First-principles data

1. monoclinic Y4N2BrCl5 (Cm): TPSS (remark: doubtful: it includes the strain energy of another functional's geometry) E_mix (ref. Y2NCl3 and Y2NBr3, both C2/m) -0.900 meV/atom